Within r2SCAN, the (110) surface of HfTi3Cu2 (P4mm) (8.4 Å film) is found to have a mean distance to the nearest neighbour of 2.568 Å, a distance between the film's outermost nuclei of 6.599 Å and a shortest distance between two atoms of 2.512 Å.
Within r2SCAN, the (112̄0) surface plane of Ti₄C₂PSe (P6̄m2) (6.4 Å film) is found to have a mean distance to the nearest neighbour of 2.161 Å, a distance between the film's outermost nuclei of 6.066 Å and a shortest distance between two atoms of 2.016 Å.
The (100) surface plane of Sr₃As₂ (Immm) (13.7 Å film) was studied in r2SCAN, where its mean distance to the nearest neighbour equals 3.011 Å, its distance between the film's outermost nuclei equals 11.62 Å and its shortest distance between two atoms equals 2.870 Å.
The (100) surface plane of ThCuPO (P4/nmm) (7.7 Å film) was studied in r2SCAN, where its mean distance to the nearest neighbour equals 2.272 Å, its distance between the film's outermost nuclei equals 6.014 Å and its shortest distance between two atoms equals 2.231 Å.
Within r2SCAN, the (100) surface plane of Zr₄ZnIn (C2/m) (14.6 Å film) is found to have a mean distance to the nearest neighbour of 2.913 Å, a distance between the film's outermost nuclei of 13.18 Å and a shortest distance between two atoms of 2.785 Å.
Within PBEsol, a (100) film of HfZrTa2Si2 (about 8 Å thick, with Ti for the outermost Ta) is found to have a mean distance to the nearest neighbour of 2.679 Å, a height between the outermost atoms of 6.101 Å and a distance from a replaced site to the nearest atom of the rest of the film of 2.715 Å.
The (101̄0) surface plane of Ti₃Ni₃Ge₂Si (P6̄2m) (5.3 Å film) was studied in r2SCAN, where its mean distance to the nearest neighbour equals 2.418 Å, its distance between the film's outermost nuclei equals 4.142 Å and its shortest distance between two atoms equals 2.301 Å.
The (101̄0) surface plane of YScPd (P6̄2m) (12.2 Å film) was studied in r2SCAN, where its mean distance to the nearest neighbour equals 2.727 Å, its distance between the film's outermost nuclei equals 10.97 Å and its shortest distance between two atoms equals 2.527 Å.
Within r2SCAN, the (100) surface of BaNiRuGe2 (I-4m2) (6.1 Å film) is found to have a mean distance to the nearest neighbour of 2.536 Å, a distance between the film's outermost nuclei of 4.755 Å and a shortest distance between two atoms of 2.267 Å.
The (11-20) surface of RuCo2Ni2Al5 (Cm) (4.1 Å film) was studied in r2SCAN, where its mean distance to the nearest neighbour equals 2.470 Å, its distance between the film's outermost nuclei equals 2.210 Å and its shortest distance between two atoms equals 2.449 Å.
The (110) surface of YAu8Al2 (C2/m) (4.0 Å film) was studied in r2SCAN, where its mean distance to the nearest neighbour equals 2.589 Å, its distance between the film's outermost nuclei equals 3.087 Å and its shortest distance between two atoms equals 2.465 Å.
The (100) surface plane of BaSnNb₂O₈ (C2/m) (9.0 Å film) was studied in HSE06, where its mean distance to the nearest neighbour equals 1.885 Å, its distance between the film's outermost nuclei equals 8.223 Å and its shortest distance between two atoms equals 1.719 Å.
Within r2SCAN, the (110) surface of NiCu3 (P4/mmm) (3.5 Å film) is found to have a mean distance to the nearest neighbour of 2.417 Å, a distance between the film's outermost nuclei of 1.744 Å and a shortest distance between two atoms of 2.353 Å.
Within r2SCAN, the (110) surface plane of Cs₂Ni₃Te₄ (Fmmm) (5.7 Å film) is found to have a mean distance to the nearest neighbour of 2.719 Å, a distance between the film's outermost nuclei of 4.336 Å and a shortest distance between two atoms of 2.317 Å.
The (110) surface plane of Hf₂MnIr (P4/mmm) (11.2 Å film) was studied in r2SCAN, where its mean distance to the nearest neighbour equals 2.740 Å, its distance between the film's outermost nuclei equals 9.229 Å and its shortest distance between two atoms equals 2.683 Å.
Within r2SCAN, the (110) surface plane of Rh₈Al (I4/mmm) (11.3 Å film) is found to have a mean distance to the nearest neighbour of 2.625 Å, a distance between the film's outermost nuclei of 9.322 Å and a shortest distance between two atoms of 2.598 Å.